Calculated properties

high-temperature trivanadium pentoxide, -3% biaxial strain parallel to (001) / DFT-PBEsol / calculated band-gap energy 0.00 eV; vs measured: unstrained V3O5 (monoclinic, low-temperature, P2/c): optical gap 0.62 eV (below the 430 K transition, optical data)
Sc3Ga2Al3N8 [Pm] / MACE-MPA-0 (machine-learned potential) (remark: without LO-TO splitting) / highest phonon wavenumber at q = 0 (without LO–TO splitting) 712 cm-1
Pt3S2Se4 [P3m1], (0001) biaxial strain, ε∥ = +1.5%, ε⊥ = 0 / r²SCAN+D3(BJ)-ATM (remark: doubtful: it relaxed to a cell whose proportions differ from the given one's by over 8%) / E(ε) − E(0) 6.697 meV/atom / mean biaxial stress (tension positive) 3.339 GPa
HfZrGe2O8 [I-4], +3% biaxial strain in the (100) plane, other dimensions held / HSE06@PBE / calculated direct gap Eg,dir 5.487 eV
Zn2SnSiO6 [R3], [0001]–[1-100] shear strain: +3.38% / PBE0@PBE / calculated band-gap energy 4.35 eV
TiGeSi [C2/c], (001) biaxial strain, ε∥ = +1.6%, ε⊥ = 0 / DFT-PBE / density of states N(E) averaged over approximately EF ± 0.2 eV 0.361 states/eV per atom
ReMoS4, two-dimensional crystal / DFT-r2SCAN / average electron effective mass 1.26 m0
HfNb3O8 [Pmm2] / WC (remark: doubtful) / density of states N(E) averaged over approximately EF ± 0.4 eV 0.747 states/eV per atom